Calculated properties

Within WC, Ca2Pb3Bi2O2 (space group P-4m2) is found to have a density of states within about 0.2 eV of the Fermi level of 0.080 states/eV per atom.
Within optB88-vdW, Mn5Fe (space group P-62m) (+2.25% shear deformation between [11-20] and [1-100]) is found to have a density of states within about 0.2 eV of the Fermi level of 1.294 states/eV per atom.